Crystal & Symmetry & Case & Theory & Remark & Result \\
\hline
Zn8SeTe7 & No. 115 & - & Stillinger-Weber (force field) & without LO-TO splitting & highest-frequency Γ mode without LO–TO splitting 299 1/cm \\
CdInAlSe4 & No. 82 & - & BLYP & - & electron effective mass 0.16 m0 \\
TiTaRuAl & Pmmm & - & PET-MAD-S 1.6 (machine-learned potential) & doubtful: it relaxed to a cell whose proportions differ from the given one's by over 8% & mean atomic volume 15.3 Å^3/atom \\
Ga6AlAsSb6 & No. 44 & - & HISS+SOC & - & computed min. direct gap 1.179 eV; hole effective mass (harmonic mean over directions) 0.122 m0 \\
Th4N4Cl3F & No. 8 & - & DFT (PBEsol) & doubtful: the cell and its end members may not have kept one structure & ΔH_mix relative to ThNF (R-3m) and ThNCl (R-3m) 16.91 meV atom⁻¹ \\
NaLiIn2Se4 & I-4 & on the lattice of NaLiGa2Se4 & DFT (PBEsol) & - & computed electronic band gap 1.68 eV \\
MgHg4SeTe4 & No. 44 & pressure: 4 GPa & PET-OMAD-S (machine-learned potential) & without LO-TO splitting & highest-frequency Γ mode without LO–TO splitting 318 1/cm \\
ScGe2GaSeS4 & No. 8 & - & DFT (PBEsol) & - & ρ 4.262 g/cc; mean nearest-neighbour distance 2.470 angstrom; lattice parameter along the a axis 11.69 angstrom; b-axis lattice constant 5.293 angstrom; c-axis lattice parameter 8.248 angstrom; β (conventional cell) 134.5 deg \\
In3P2Sb & I-4m2 & - & DFT (PBEsol) & - & isotropic shear modulus μ (Hill approximation) 26.42 GPa; VRH-averaged elastic modulus E 68.56 GPa; c11 97.67 GPa; c12 27.92 GPa; c13 44.49 GPa; c33 78.86 GPa \\
FrScSe2 & No. 166 & - & MS0 & - & computed min. direct gap 2.371 eV \\
Sr2NiCu & No. 160 & - & HSE06 hybrid DFT & without LO-TO splitting & highest-frequency Γ mode without LO–TO splitting 189 1/cm \\
InGa2Al2As5 & No. 8 & - & DFT (PBEsol) & without LO-TO splitting & highest-frequency Γ mode without LO–TO splitting 355 1/cm \\